DFT results

According to B3LYP-D4/C-PCM with no outer waters, the aqueous species CuF₄(H₂O)₂⁻ (octahedral, triplet) has a highest harmonic wavenumber of 3798 cm-1.